DFT results

TaNi (0 0 1) surface (Pmma); r2SCAN; workfunction 5.05 eV
ScTaMnCo₃ (11-20) surface (R3m); r2SCAN; workfunction 3.98 eV
Zr₂InC MAX phase (10-10) surface; PBEsol; workfunction 3.78 eV
Sc₂NbN₃ (0 0 1) surface (I4/mmm); r2SCAN; workfunction 2.15 eV